DFT results

compound, system, method, remark, result
N₂H₄ on an amorphous SiO₂ film surface with [OH] = 4.1 nm⁻², "molecular adsorption, coverage 0.69 nm⁻²", r2SCAN+rVV10, "one small patch, and a learned potential made the glass; the surface is metastable, as it has a lower form", "shortest O-H···N hydrogen bond length, from surface H to acceptor N 1.65 Å; largest change in N-H bond length on adsorption 0.006 Å; largest adsorption-induced change in N-N bond length 0.001 Å"
amorphous InGaZnO₄ with a low mass density of 4.75 g cm⁻³, O atom (of those within 4 Å) whose 1s level changes most at interstitial H (charge -1), LAK ΔSCF on r2SCAN geometries, not checked against measurements; a learned potential made the glass; some sites aren't minima in HSE06; some sites include a lasting rearrangement of the glass; most sites probably have a lower form, dispersion (1 s.d.) of oxygen 1s core-level shifts among 32 sites 0.48 eV
bare TiN (100) substrate, "surface Ti atom (bonded to 5 N, and to F of the adsorbate; 0.1 Å above the adsorbate-free surface's top heavy atom; one of 2 alike) beside reacted XeF2 (split into Xe (on Ti) and 2 × F (on Ti)), θ = 0.86 nm⁻²", RPBE ΔSCF on r2SCAN+rVV10 geometries, "its lab check passed, but had no case like this; other products may be lower", Ti 2p3/2 core-level shift with respect to the substrate line 0.82 eV
the gas-phase dissociative ionization e⁻ + SiH3(tBu) → SiH3 + tBu⁺ + 2 e⁻, -, PBE0-D3(BJ)//ωB97X-D3(BJ), not checked against measurements, 0 K thermochemical limit for the reaction 9.87 eV
the reaction Al(N(CH3)2)2Br* → Al(N(CH3)2)2* + Br* on Al-terminated Al3Ta(110), -, RPBE//rev-vdW-DF2, -, "E_TS − E_IS, with the adsorbed reactant as initial state 0.40 eV; transition-state energy referenced to the vapor-phase reactant -1.16 eV"
amorphous TiO₂ with 4.1 OH/nm², "reaction [C2H3O2]* + Hf(NMe2)4 → NMe2* + [C2H3O2]Hf(NMe2)3* (Hf(NMe2)4 = tetrakis(dimethylamido)hafnium) at a full inhibitor layer of acetic acid (bound by AcOH + OH* → C2H3O2* + H2O; 4.1 per nm²), less one molecule per cell,, at a gas pressure of 10 Pa, in a 1.46 nm² simulation cell", transition-state theory on rev-vdW-DF2//r2SCAN+rVV10, "not checked against measurements; one patch of a glass that a learned potential made; other bonds change too; the product can fall back, so it assumes a further step that takes 1 s; with estimated vibrations", "log10 of the net turnover frequency in s⁻¹ at 150 °C, neglecting competing reactions -7.8; log10 of the net turnover frequency in s⁻¹ at 250 °C, neglecting competing reactions -10.0; log10 of the net turnover frequency in s⁻¹ at 350 °C, neglecting competing reactions -11.4"
gas-phase dissociative electron attachment e⁻ + HfBr(NMe2)3 → Hf(NMe2)3 + Br⁻, -, r2SCAN-D4//ωB97X-D3(BJ), not checked against measurements, 0 K thermochemical limit for the reaction 1.70 eV
a free-standing (100) film of 7 cation layers cut from monoclinic (P21/c) HfO2, bare, PBEsol on r2SCAN+rVV10 geometries, not checked against measurements, surface energy σ (mean of both faces) 2.04 J m⁻²; energy with respect to the bulk monoclinic (P21/c) phase 494.5 meV per cation; magnitude of the vacuum potential step across the slab 0.19 eV
a free-standing (010) film of 6 cation layers cut from monoclinic (P21/c) ZrO2, "at +1.5% biaxial strain, bare", r2SCAN+rVV10, not checked against measurements, "interlayer separation Δz between cation planes 1 and 2 (plane 1 at the surface, two-face average) 2.379 Å; interlayer separation Δz between cation planes 2 and 3 (plane 1 at the surface, two-face average) 2.641 Å; interlayer separation Δz between cation planes 3 and 4 (plane 1 at the surface, two-face average) 2.567 Å"
gas-phase reaction GeF3(OH) → GeF2(OH) + F, -, r2SCAN-D4//PBE0-D3(BJ), -, ΔH_diss(298 K) of the bond 509.9 kJ/mol
amorphous In-Ga oxide (In:Ga = 1:5), "O atom (bonded to 3 Ga at 1.83 to 2.05 Å), defect-free, quenched sample 2", r2SCAN with semicore states, such values missed their lab check; a learned potential made the glass, C_Q(¹⁷O) 5.68 MHz
reaction Si(CH3)(OC(CH3)(CHC(CH3)(O)))* → acac* + SiCH3* on Ru(0001), acac: acetylacetonate, rev-vdW-DF2, this method missed its lab check, "E_TS − E_IS, with the adsorbed reactant as initial state 0.53 eV"
"Si(100)-(2×1), with one H on each dimer atom", "etch step (*O)(*Si)(*SiH)SiH + F2(g) → (*O)(*Si)SiHF + *SiHF (F2 breaking the Si-Si dimer bond; O inserted in one of its back bonds), 1.18 nm² cell", r2SCAN+rVV10, not checked against measurements, "energy of reaction, separated reactants to product -8.37 eV; E_rxn at the lowest-energy site found, separated reactants → product -8.45 eV"
the asymmetric 47° grain boundary (-1 0 1)/(0 0 -1) in MnP-type NiSi, -, LAK + Landauer transport, the same calculation in r2SCAN missed its lab check on pure metals' clean boundaries; may depend on the cell's size; may not be converged, ASR (area-specific resistance) 2.41 fΩ m²; average probability that an electron coming from the (1̄ 0 1) grain is reflected 61.6 %; average probability that an electron coming from the (0 0 1̄) grain is reflected 53.7 %; Landauer conductance per unit area 0.2395 ×10¹⁵ S/m²
CH₃N(CH₃)NH* → N(CH₃)₂* + NH* on the N-terminated ε-TaN(101̄1) surface, -, rev-vdW-DF2, not checked against measurements, "reaction energy E_rxn, non-interacting separate adsorbates -2.44 eV"
"amorphous mixed oxide of indium, gallium and zinc in the atomic proportions 2:1:3", "O atom (bonded to 1 Ga and 3 Zn; 2.89 Å from the defect) at an O vacancy holding one H (charge +1; as H on metal; the missing O was bonded to 1 In and 2 Zn; nearest metals Zn at 2.0 Å, Zn at 2.2 Å, In at 2.5 Å, Zn at 3.0 Å and In at 3.1 Å)", LAK on r2SCAN geometries, such values missed their lab check; a learned potential made the glass, C_Q(¹⁷O) -3.32 MHz